Simulation summary

formula & symmetry & system & functional & formation enthalpy [eV per atom] & measured \\
\hline
Mn$_8$PdAu & P4/mmm, no. 123 & - & r²SCAN & -0.19 & - \\
RbSmPb & Pnma, no. 62 & - & r²SCAN & -0.40 & - \\
CuZn$_2$GaO$_4$ & P-3m1, no. 164 & - & r²SCAN & -1.54 & - \\
β-Mg3As2 & P-3m1 & - & r2SCAN+rVV10 & -0.76 & Mg3As2 (phase not stated): formation enthalpy -440 kJ/mol (298 K, Knudsen effusion mass spectrometry) \\
Li$_2$NbH$_7$ & P1, no. 1 & - & r²SCAN & -0.30 & - \\
half-Heusler LiAlSi & - & - & r2SCAN+rVV10 & -0.25 & - \\
Ce$_2$LuIr$_3$Sb$_3$ & I-4m2, no. 119 & - & PBE & -0.80 & - \\
Sb2Te2O11 & C2/c & - & r²SCAN & -1.15 & - \\
Sr2ScReO6 & P21/c & - & r²SCAN & -2.95 & - \\
La$_2$Ti$_4$O$_{11}$ & C2/m, no. 12 & - & r²SCAN & -3.50 & - \\
ZnMn$_3$Te$_4$ & I-42m, no. 121 & - & r²SCAN & -0.57 & - \\
lithium tetraborate & C2, no. 5 & - & r²SCAN & -2.53 & Li2B4O7 (I41cd): formation enthalpy -804 kcal/mol (298 K) \\
CaFe$_4$Au$_3$O$_{12}$ & Im-3, no. 204 & - & r²SCAN & -1.26 & - \\
HfGeF$_8$ & C2/c, no. 15 & - & r2SCAN+rVV10 & -3.31 & - \\
Ni9P8 & Fm-3m & - & PBE & -0.40 & - \\
thallium fluoroberyllate & P-3m1, no. 164 & - & r²SCAN & -2.62 & - \\
BiCdO$_2$Cl & P2$_1$/m, no. 11 & - & r2SCAN+U & -1.44 & - \\
Gd$_3$CuO$_6$ & C2/m, no. 12 & - & r²SCAN & -2.93 & - \\
Rb$_2$SnBi$_2$ & Ibam, no. 72 & - & PBE & -0.29 & - \\
Ta$_3$ReOs$_4$B$_2$ & P4/mbm, no. 127 & - & PBE & -0.40 & - \\
MnNi$_8$Sb & P4/m, no. 83 & - & PBE & -0.06 & - \\
Y2FeBr2 & P-3m1 & no spin & r2SCAN+rVV10 & -0.80 & - \\
Y2VMoO7 & Imma & - & r2SCAN+U & -3.08 & - \\
ordered CN$_2$Te$_{0.5}$S$_{0.5}$ & Pc, no. 7 & - & r2SCAN+D4 & 0.45 & - \\